Computed values

## AgZnSeBr [Pca21]
r²SCAN+rVV10 results
volume: 25.6 Å³/atom

## (11-2) AcRhSi3 surface [C2/m]
DFT (r2SCAN) results
surface energy: 1.10 J/m2

## iridium diarsenide [Fdd2], temperature: 300, doping: 20
a constant relaxation time in r²SCAN with spin-orbit coupling results
Seebeck coefficient with 10²⁰ electrons per cm³ at 300 K from the bands alone: -186 μV/K
Seebeck coefficient with 10²⁰ holes per cm³ at 300 K from the bands alone: 219 μV/K

## Gd2W4O15 [P21/c]
DFT (r2SCAN) results
density: 6.24 g/cm³
energy above competing phases: 24 meV/atom
cohesive energy: 6.64 eV/atom